Crystal; Symmetry; Case; Method; Remark; Result; experimental value
Ni₂Pt; Immm, no. 71; -; r2SCAN; -; V/N 12.3 Å³/atom; -
silicon dicarbide (SiC₂); P4₂/mmc, no. 131; -; linear response in r²SCAN; -; electron-phonon coupling constant λ 0.14; -
Mo₂TcSi; P4₂/mmc, no. 131; (212) face; r2SCAN; -; surface formation energy 2.81 J/m^2; -
β-As2Te3; R-3m; -; HSE06+D3; -; net magnetic moment μ 0.00 Bohr magnetons per atom; -
cinnabar-type mercury selenide; -; -; r²SCAN+D4; -; formation enthalpy -0.26 eV per atom; HgSe (F-43m): formation enthalpy -0.225 eV/atom (298 K)
SnSeS; P3̄m1, no. 164; temperature: 300; Boltzmann equation in r²SCAN+rVV10; -; "κl,avg (300 K, phonon BTE, r2SCAN) 8.19 W/(m·K); smallest principal value of the lattice thermal conductivity tensor at room temperature from the Boltzmann transport equation with r²SCAN 0.89 W/(m·K); ratio of the largest to the smallest principal lattice thermal conductivity at room temperature in r2SCAN with van der Waals interactions 13.3; mean relative phonon linewidth at room temperature (dispersion-corrected r2SCAN) 1.9 %; wave-like tunneling fraction of the lattice thermal conductivity at room temperature from the Boltzmann transport equation with r2SCAN 1.25 %"; -
Fe₇Ni₈Ga; I4/mmm, no. 139; (110) face; r2SCAN; -; surface formation energy 2.40 J/m^2; -
B₄CN₂; Imma, no. 74; -; r2SCAN; -; "G 322 GPa; modulus of elasticity 728 GPa"; -
Li₂TiS₃; C2/m, no. 12; -; rev-vdW-DF2; -; net magnetic moment μ 0.00 Bohr magnetons per atom; -
hexagonal antiperovskite Ba₃BiN; -; -; r²SCAN+rVV10; -; net magnetic moment μ 0.00 Bohr magnetons per atom; -
Rb₃Ca₂W₂O₈(AsO₄); C2/c, no. 15; -; r2SCAN; -; computed bandgap energy 4.30 eV; -
Y₂BiGaO₅; P6̄m2, no. 187; (101̄1) face; r2SCAN; -; surface formation energy 0.90 J/m^2; -
potassium tetraiodozincate (K₂ZnI₄); P2₁, no. 4; -; G0W0 from r²SCAN (with r²SCAN's spin-orbit coupling added); -; "computed direct QP gap (G₀W₀+SOC) 5.25 eV; computed direct QP gap minus fundamental QP gap (G_0W_0, SOC included) 0.00 eV"; -
Sc₃ZrTc₈; P3m1, no. 156; (0001) face; r2SCAN; -; surface formation energy 2.35 J/m^2; -
BaCaInSbO₆; P2₁, no. 4; -; HSE06; -; V/N 13.4 Å³/atom; -
LaInS₂; R3̄m, no. 166; -; r²SCAN+rVV10; -; "ρ 4.62 g cm⁻³; ΔE vs. competing phases 144 meV atom⁻¹; cohesive energy (E_coh) 4.86 eV per atom"; -
MoRe3B4; P3m1; -; r2SCAN; -; V/N 10.8 Å³/atom; -
KMg₂BiSe; P2₁/c, no. 14; donors: 10, acceptors: 10, bias: 0.3; Kwant, on bands from HSE06 with spin-orbit coupling; -; "tunneling current density at 0.3 V reverse bias 5.2 log₁₀ of A/cm²; zero-bias tunneling resistance -4.8 log₁₀ of Ω cm²; forward peak current density of the tunnel junction 3.2 log₁₀ of A/cm²"; -
Fe₃Rh; Fm3̄m, no. 225; -; r2SCAN; -; "ρ 8.93 g cm⁻³; ΔE vs. competing phases 24 meV atom⁻¹; cohesive energy (E_coh) 4.99 eV per atom; density of states at the Fermi level 0.28 per eV per atom"; -
TlGeO₃; Pm3̄m, no. 221; -; G0W0 from r²SCAN; -; "band narrowing at EF from r2SCAN to G0W0 -6 %; G0W0 occupied bandwidth (r2SCAN starting point) 12.62 eV; G0W0 quasiparticle weight at the Fermi level (r2SCAN starting point) 0.63"; -
CuPtO₂; Pmna, no. 53; -; r²SCAN+U; -; "ρ 10.21 g cm⁻³; ΔE vs. competing phases -42 meV atom⁻¹"; -
ordered Hg₀.₅Cd₀.₅Sb₀.₅P₁.₅; P4₁, no. 76; (112) face; r2SCAN; may be polar; surface formation energy 0.42 J/m^2; -
Sc₂₁Zr₆N₂₆; R3̄m, no. 166; -; r2SCAN; -; "ρ 4.95 g cm⁻³; ΔE vs. competing phases 8 meV atom⁻¹; cohesive energy (E_coh) 6.71 eV per atom; density of states at the Fermi level 0.16 per eV per atom"; -
MgSnP₂; P4̄m2, no. 115; -; HSE06; -; computed bandgap energy 1.43 eV; -
Mn2Ge; P4/nmm; -; r2SCAN; -; "ρ 6.86 g cm⁻³; ΔE vs. competing phases -4 meV atom⁻¹; cohesive energy (E_coh) 3.63 eV per atom; density of states at the Fermi level 0.43 per eV per atom"; -
Sc3SeS2; P-3m1; spin-orbit: if heavy; r2SCAN; -; "r2SCAN logarithmically averaged phonon energy ħω_log, with the spin-orbit coupling correction if any 15.3 meV; intrinsic London penetration depth 54 nm; intrinsic coherence length ξ0 (r²SCAN, SOC-corrected where applicable) 59 nm; superconducting gap variation across the Fermi surface (r2SCAN, SOC-corrected where applicable) 49 %; λ⟨ω²⟩ (r2SCAN, with any SOC correction) 279 meV²"; -
NiIrSi; F4̄3m, no. 216; -; r2SCAN; -; incompressibility 233 GPa; -
Ti₅Ta₃N₉; P1, no. 1; -; r²SCAN, for the best-conducting or the mean polarisation; above a zero of ε1 at 2.74 eV that is too damped to count; first plasmon energy Ep (best-conducting or mean polarisation) 15.64 eV; -
Sc4ON3; Pm-3m; -; r2SCAN; -; incompressibility 211 GPa; -
Cd₃Te₂S; Cmc2₁, no. 36; (310) face; r2SCAN; -; surface formation energy 0.28 J/m^2; -
InAl₂S₄; Fd3̄m, no. 227; -; r2SCAN; -; formation enthalpy -0.93 eV per atom; -
Sb₂TeSe₂; R3̄m, no. 166; -; HSE06+D3; without LO-TO splitting; highest optical phonon frequency at Γ 208 1/cm; -